formula, space group, system, theory, remark, result
Hf4SbAs2P, P-6m2, "(11-20) surface, 7.5 Å film", PBEsol, -, DOS within ~0.2 eV of EF 0.555 states/eV per atom
Ca4In3, R-3, -, PET-OMat-S (machine-learned potential), -, lowest optical phonon frequency at Γ (imaginary shown as negative) 38.10 1/cm
orthorhombic Sn₂CoFeCu, Pmma, -, PBEsol, -, ΔEf -0.1 eV per atom
rhombohedral AcCsS₂ (11-20) surface, R-3m, 4.4 Å slab, HSE06, -, computed minimum direct band gap 3.411 eV
monoclinic Zn₆Ag₅Au (100) surface, C2/m, 13.5 Å slab, r2SCAN, "doubtful: the k-mesh, or the interpolation on it, may be too coarse", E_vac − EF 4.7 eV
orthorhombic Cu₃Y₂Si, Fmmm, -, HSE06, -, DOS within ~0.4 eV of EF 0.473 states/eV per atom
tetragonal Al₁₂Mo₂NbTi, I4/mmm, "neutral nitrogen at an interstitial site (Nᵢ), 32-atom supercell, elemental reference states", mBEEF, doubtful: it includes the strain energy of another functional's geometry, formation enthalpy -0.1 eV
HfAu4Ga, Cmmm, -, r2SCAN, -, DOS within ~0.2 eV of EF 0.235 states/eV per atom
trigonal Ta₂CN, P-3m1, "fluorine on the nitrogen site (F_{N}), 1 out of 8", r2SCAN, -, DOS within ~0.4 eV of EF 0.403 states/eV per atom
monoclinic Mo₂TaSi₆, C2/m, -, r2SCAN, -, DOS within ~0.2 eV of EF 0.282 states/eV per atom
ScTiSnN, P63mc, -, HSE06, doubtful: it includes the strain energy of another functional's geometry, ΔEf -1.2 eV per atom
monoclinic ordered Hf₀.₇₅Ti₀.₂₅O₂, Pm, -, PBEsol, -, computed largest gap near EF 2.291 eV; computed energy of the lowest unoccupied state relative to the highest occupied state 2.291 eV
trigonal RbCsTeF₆, P3, "neutral vacancy on the fluorine sublattice (V_{F}) (4-fold site), periodic cell with 27 atoms", DD-RSH-CAM, -, computed largest gap near EF 5.134 eV; computed energy of the lowest unoccupied state relative to the highest occupied state 5.134 eV; total magnetization of the cell 1 μB; maximum spin magnetic moment on a single atom 0.639 μB
tetragonal VSiSb (100) surface, P4/nmm, 7.0 Å slab, PBEsol, -, surface energy γ 1.8 J m⁻²
rhombohedral CaSrNF (11-20) surface, R3m, 7.2 Å slab, HSE06, -, avg. NN distance rNN 2.299 Å; slab thickness d between the centres of the outermost atoms 5.565 Å; shortest nearest-neighbor distance 2.227 Å
rhombohedral Al₂GaNi₄Y (11-20) surface, R-3m, 8.0 Å slab, HISS, -, DOS within ~0.2 eV of EF 0.382 states/eV per atom
trigonal ZnSnSSe, P3m1, "2D sheet, layer count 3", r²SCAN+rVV10, doubtful, ionization potential 4.8 eV
monoclinic Hg₂PdK₂Cl₈, C2/m, -, HSE06, -, cell parameter a 11.36 Å; b lattice parameter 6.916 Å; density ρ 3.789 g/cm^3; avg. NN distance rNN 2.467 Å; conventional unit cell angle β 106.6 deg; mean nearest-neighbour (NN) distance of mercury for a coordination number of 2 2.319 Å
monoclinic Zn₂HgCd₂S₅, Cm, "neutral mercury-on-zinc antisite defect (Hg_{Zn}) (site 2 of 2), periodic cell with 30 atoms", r²SCAN+D4, -, computed largest gap near EF 1.266 eV; computed energy of the lowest unoccupied state relative to the highest occupied state 1.266 eV
monoclinic SnGeS₃, P2₁/c, "2D sheet, 1L", HSE06@PBE, -, ionization potential 6.1 eV
tetragonal AlCo₅NbTi, P4/mmm, "neutral niobium-on-aluminum antisite defect (Nb_{Al}), periodic cell with 32 atoms", r2SCAN, -, average outward displacement of the defect's nearest neighbors 0.062 Å; maximum displacement of a host atom from its unrelaxed position 0.071 Å
tetragonal Ru₃Ti₂Y (110) surface, P4/mmm, 6.6 Å slab, BLYP, doubtful: it includes the strain energy of another functional's geometry, surface energy γ 1.5 J m⁻²
YLuGe2O7, C2, -, PBEsol, -, atomic volume 14 Å³ per atom
orthorhombic InAg₂Au₃ (100) surface, Pmmn, 9.6 Å slab, PBEsol, -, E_vac − EF 4.9 eV